A surface Si atom (bonded to Cl and 2 Si, and to F of the adsorbate; 2.0 Å below the adsorbate-free surface's top heavy atom; one of 2 alike) beside reacted XeF2 (split into Xe (with no bond to the surface) and 2 × F (on Si)) on Si(100)-(2×1), with one Cl on each dimer atom (coverage 0.85 per nm²) was studied in r²SCAN+rVV10 (remark: other products may be lower), where its silicon–chlorine bond length equals 2.03 Å, its d_Si-Si equals 2.33 Å and its Si(surface)-F(adsorbate) bond distance equals 1.62 Å. the reaction SiClOC(CH3)(CHC(CH3)(O))* → acac* + SiCl* on Co/Si-terminated CoSi2(110) (acac: acetylacetonate) was studied in rev-vdW-DF2 (remark: not checked against measurements), where its reaction energy E_rxn, non-interacting separate adsorbates equals -0.19 eV. Within hybrid DFT (HSE06), the vacancy-carbon pair (V_O–C_O) in monoclinic HfO₂ (charge +1, spin 1/2, on the O site with 4 Hf at a mean 2.20 Å and the O site with 3 Hf at a mean 2.08 Å, about C1 symmetry, nucleus: O with 4 Hf at 2.14 to 2.26 Å, 2.59 Å from the atom with the most spin) (remark: this charge is never the stable one) is found to have a N_p↑ − N_p↓ in the atom's PAW sphere of 0.047 electrons. Within PBEsol on HSE06 geometries, interstitial H (charge -1; 0.9 Å into the amorphous SiO2 from the interface; nearest its centre are H at 0.0 Å, Si at 1.6 Å and Hf at 2.0 Å) in a stack of amorphous HfO2 on amorphous SiO2 (remark: atoms' shifts narrowly missed their lab check; one small model of the interface) is found to have a defect-induced initial-state Si 2p core-level shift for one atom 3.4 Å from the defect center of -0.05 eV, a defect-induced O 1s XPS binding energy shift in the initial-state approximation for the one atom of the lower-valued of 2 types located 3.5 Å from the center of the defect of -0.28 eV and an initial-state O 1s core-level shift (CLS) in binding energy due to the defect for a single atom at 3.5 Å from its centre (higher in value of 2 inequivalent sites there) of -0.12 eV. Within r²SCAN with HSE06 band edges, gold substituting for aluminum in ordered In₀.₁₂₅Al₀.₈₇₅N in Cm (chemically ordered alloy, 4b site, 4 N neighbors, mean bond length 1.90 Å) (remark: a charge may not be stable) is found to have a maximum stable charge state of 2 e. Within r²SCAN+rVV10, Hf(NMe2)4 adsorbed on β-Si3N4(0001) with 6.0 NH2 and 6.0 NH per nm² (0.67 intact molecules per nm²) (remark: not checked against measurements) is found to have an energy of adsorption, negative when adsorption is favorable of -0.92 eV. The hydrogen-vacancy pair (Hᵢ–V_Ti) in anatase TiO₂ in I4₁/amd (charge -3, atom: Ti with 6 O at 1.81 to 2.17 Å, 2.9 Å from the defect) was studied in r²SCAN ΔSCF (remark: such values missed their lab check, which had only other elements), where its Ti 2p core-level shift (CLS) referenced to the ideal bulk crystal equals -0.68 eV, its initial-state contribution to the Ti 2p core-level shift relative to the perfect crystal equals -0.81 eV and its final-state contribution to the Ti 2p core-level shift relative to the perfect crystal equals 0.13 eV. the reaction Mo((CH3)3CN)2* + O* → Mo(CH3C(CH2)(CH3)N)((CH3)3CN)* + OH* on Mo(111) was studied in optB88-vdW//rev-vdW-DF2 (remark: this method puts whole depositions too far uphill), where its reaction energy E_rxn, non-interacting separate adsorbates equals 0.52 eV. Within scalar-relativistic CCSD(T), an isolated neutral Mn–Rb atom pair (lowest electronic state found, head-on collision, vs. center-of-mass energy) (remark: not checked against measurements) is found to have a classical turning point at 1 eV of 2.727 Å, a classical turning point at 30 eV of 1.336 Å, a classical turning point at 100 eV of 1.041 Å, a classical turning point at 300 eV of 0.806 Å, a classical turning point at 1000 eV of 0.574 Å and a classical turning point at 3000 eV of 0.3964 Å. The reaction O-H* + MoCl5 → O-MoCl4* + HCl at a full inhibitor layer of acetylacetone (enol) (bound by Hacac + OH* → C5H7O2* + H2O; 2.8 per nm²), less one molecule per cell, on Cu₂O(100) with 5.6×10¹⁴ cm⁻² bridging OH (copper native oxide model) (surface cell area 1.43 nm²) was studied in r²SCAN+rVV10 (remark: an unconfirmed saddle), where its Bader net atomic charge of the reacting O at the saddle point equals -1.14 e, its Bader net atomic charge of the reacting H at the saddle point equals 0.44 e, its Bader net atomic charge of the reacting Mo at the saddle point equals 1.92 e and its Bader net atomic charge of the reacting Cl at the saddle point equals -0.43 e. Within hybrid DFT (HSE06), a Ga vacancy with added H near the interface of amorphous Al₂O₃ on amorphous InGa₃Zn₂O₈ (in the amorphous InGa₃Zn₂O₈, 2.2 Å away from interface 1) (remark: one site in one model; a metastable level; the defect moves or rebonds away from this site; this method missed its lab check) is found to have a -1/-2 CTL referenced to the VBM of amorphous InGa₃Zn₂O₈ of 1.10 eV. Within r²SCAN ΔSCF on r²SCAN+rVV10 geometries, a Co atom (in C6H5CoO; bonded to 6 C, and to 3 Ir of the surface) of the adsorbed product of the step CoCp(CO)2 → Co(C5H5)(CO)* + CO* on pristine Ir(111) (θ = 0.98 nm⁻²) (remark: not checked against measurements; the product may have lower forms; less sure for a transition metal in a compound) is found to have a core-level Co 2p3/2 binding-energy shift (relative to Co bonded to 7 C in gaseous CoCp(CO)2, after adding the adsorbate-free surface's work function) of -2.23 eV, an initial-state part of the Co 2p3/2 shift (relative to Co bonded to 7 C in gaseous CoCp(CO)2, after adding the adsorbate-free surface's work function) of 1.08 eV and a final-state (screening) part of the Co 2p3/2 shift (relative to Co bonded to 7 C in gaseous CoCp(CO)2, after adding the adsorbate-free surface's work function) of -3.31 eV. Within DFT (LDA), Y/Sb co-substituted anatase TiO₂ with 1 Y and 1 Sb on the Ti sublattice per 8 f.u. (stress-free Cm phase, most stable arrangement tested, ideal anatase frame with a ≤ b) (remark: not checked against measurements) is found to have a lattice parameter along the a axis of 3.759 Å, a lattice parameter b of 3.801 Å, a c-axis lattice constant of 10.045 Å, a V_cell/Z of 35.88 Å³ and a maximum angular distortion of the unit cell from 90° of 0.7 °. Within TASK, V_N near the Al₀.₂₅Ga₀.₇₅N/GaN(0001) interface, with the Al₀.₂₅Ga₀.₇₅N pseudomorphic (0.9-Å depth in GaN relative to interface 2, (0001̄) (N-polar) GaN face adjoining Al₀.₂₅Ga₀.₇₅N, bonded to 1 Al plus 3 Ga atoms) (remark: one site in one model; shallow levels aren't counted) is found to have an equilibrium charge state with E_F = E_VBM of GaN of 3 e and a charge state with the lowest formation energy for E_F at the CBM of GaN of -1 e. Within r²SCAN+rVV10, an Al atom (bonded to 3 Cl, and to O of the surface) of intact adsorbed AlCl3 on Ru(0001) with a quarter monolayer of atomic oxygen adsorbed at hcp hollows in a (2×2) arrangement (θ = 0.99 nm⁻²) is found to have a minimum Al–Cl bond length of 2.09 Å, a d_max(Al–Cl) of 2.25 Å, an Al–O bond length to the surface of 1.79 Å and a height relative to the topmost heavy atom of the surface before adsorption of 1.8 Å. Within harmonic transition-state theory on rev-vdW-DF2, the reaction NbCp(CO)4* → Nb(cyclo[CCHCHCHCH])(CO)4* + H* on Si-terminated NbSi2(10-12) precovered with 15.6 Nb per nm² (supercell area of 2.05 nm²) (remark: this method missed its lab check on clean surfaces' barriers; the surface itself rearranges; it may split as it lands; the barrier may be too high, as the path starts above the reactants' lowest state; may be too fast, as any rise to the separated fragments isn't counted) is found to have a log10(k_f/s⁻¹) at 200 °C of -6.0, a log10(k_f/s⁻¹) at 300 °C of -2.6 and a log10(k_f/s⁻¹) at 400 °C of -0.1. An ordered monolayer of the phosphonic acid C10H6F17O3P (R-PO(OH)2 → RPO3* + H2, R = 1H,1H,2H,2H-perfluorodecyl) on bare TiN(100) (3.74 molecules per nm², 2 per cell) was studied in rev-vdW-DF2 (remark: this kind of calculation missed its lab check; such tilts were far too large), where its mean θ_tilt (tail axis to surface normal) equals 25 °. Within r²SCAN-D4//ωB97X-D3(BJ), the gas-phase EI fragmentation pathway SI₂ + e⁻ → SI + I⁺ + 2e⁻ (remark: not checked against measurements) is found to have a 0 K thermochemical threshold energy of 11.92 eV. an isolated pair of neutral Be and Ba atoms (lowest electronic state found, relative to the separate atoms) was studied in scalar-relativistic ωB97M-V (remark: not checked against measurements), where its interatomic potential at 2.6 Å equals 0.818 eV. Within r²SCAN+rVV10, Mg-doped polar orthorhombic Hf₀.₅Zr₀.₅O₂ (Pca2₁) with Mg on 3.12% of cation sites and charge-compensating vacancies on 1.56% of O sites ((001) film, ε_xx = ε_yy = -1%, single SQS cell (Zr₁₆Hf₁₅MgO₆₃), lowest unconstrained switching pathway found, 32 f.u. switched) (remark: not checked against measurements; the path passes a structure below both polar states) is found to have an energy barrier for polarization reversal of 31.8 meV per formula unit. Within RPBE//rev-vdW-DF2, the reaction HCl* → Cl* + H* on Ni/Si-terminated NiSi(010) (axes b < a < c) (remark: the reactant is unbound in this method, so this means little) is found to have an activation barrier relative to the adsorbed reactant of 0.17 eV. Within ωB97M-V//ωB97X-D3(BJ), the fragmentation of gaseous MgBr₂⁺ to MgBr⁺ and a neutral Br atom (remark: not checked against measurements) is found to have an energy of dissociation at 0 K of 1.24 eV. Within rev-vdW-DF2, the band of the symmetric C-H stretch of CH3 bonded to Si (6 modes per cell) on amorphous SiO2 with 4.1 Si-CH3 per nm² (1.5 nm² cell) (remark: such values missed their lab check in r2SCAN+rVV10; one small patch, and a learned potential made the glass) is found to have a harmonic band position averaged over modes with intensities as weights of 2958 cm⁻¹. An O atom (bonded to 1 In and 3 Zn at 1.93 to 2.13 Å) in amorphous 1:1:4 indium-gallium-zinc oxide (defect-free quenched configuration #2) was studied in HSE06 on r²SCAN geometries (remark: such values missed their lab check; a learned potential made the glass), where its C_Q(¹⁷O) equals 2.67 MHz. wurtzite AlN with B on 12.5% of the cation sites (stress-free, one quasi-random Al42B6N48 cell) was studied in r²SCAN+rVV10, where its clamped static relative permittivity perpendicular to the c axis equals 8.45 and its static relative permittivity ε_r along c at constant strain equals 9.81. The nitrogen-germanium pair (Nᵢ–Ge_Al) in w-AlN (global-minimum configuration found for each charge state) was studied in hybrid DFT (HSE06) (remark: not checked against measurements), where its lowest principal value of the elastic dipole tensor for q = +1, E_F = E_VBM (positive = expansive) equals 10.3 eV, its median eigenvalue of P_ij for q = +1 and E_F = E_v (positive = lattice expansion) equals 13.0 eV and its largest principal value of the elastic dipole tensor in charge state +1 with the Fermi level at the VBM (positive for lattice expansion) equals 23.3 eV. Within LAK on r²SCAN geometries, an O atom (bonded to 2 In and 1 Ga; 2.37 Å from the defect) at interstitial H (charge -1; as a hydroxyl; nearest metals In at 2.6 Å, In at 2.7 Å, Ga at 2.9 Å, Ga at 3.0 Å and Ga at 3.2 Å) in amorphous In-Ga oxide (In:Ga = 1:2) (remark: such values missed their lab check; a learned potential made the glass; metals trap two of the electrons, and in HSE06 such forms are almost never as stable as charge +1; includes a lasting rearrangement of the glass) is found to have a C_Q(¹⁷O) of 6.08 MHz. Within HSE06 ΔSCF on r²SCAN+rVV10 geometries, a C atom (bonded to 3 H and C) of intact adsorbed EtOH on bare α-Al2O3(0001) (coverage 0.73 per nm²) (remark: not checked against measurements) is found to have a core-level C 1s binding-energy shift (relative to C bonded to 3 H and C in gaseous EtOH) of -0.21 eV. Ti2InC in P63/mmc ((10-10) top surface, current in that plane and perpendicular to [-12-10], single crystal with fully diffuse surfaces) was studied in r²SCAN + a Boltzmann size-effect model (remark: not checked against measurements; its bulk resistivity comes from a calculation that missed its lab check), where its square-wire resistivity at 295 K and 5 nm linewidth equals 132 μΩ-cm, its square-wire resistivity at 295 K and 10 nm linewidth equals 94.8 μΩ-cm and its square-wire resistivity at 295 K and 20 nm linewidth equals 71.7 μΩ-cm. Within LAK on r²SCAN geometries, an O atom (bonded to 2 In and 1 Ga; 2.67 Å from the defect) at interstitial H (charge -1; as H on metal; nearest metals In at 1.9 Å, In at 1.9 Å, Ga at 3.2 Å, Ga at 3.2 Å and Zn at 3.3 Å) in InGaZnO₄ (amorphous, low density, 4.75 g/cm³) (remark: such values missed their lab check; a learned potential made the glass; usually not the lowest form at this charge; includes a lasting rearrangement of the glass) is found to have a C_Q(¹⁷O) of 3.70 MHz. the gas-phase dissociative ionization e⁻ + Si(iPr)F3 → Si(iPr)F2⁺ + F + 2 e⁻ was studied in r²SCAN-D4//ωB97X-D3(BJ) (remark: not checked against measurements), where its 0 K thermochemical threshold energy equals 14.36 eV. Silicon diffusion via vacancies in AlTi₂C in P6₃/mmc (substituting for Al, as a complex with a vacant Al site) was studied in PBEsol on r²SCAN geometries (remark: not checked against measurements), where its binding energy of the solute–vacancy pair (positive values mean binding) equals 0.09 eV.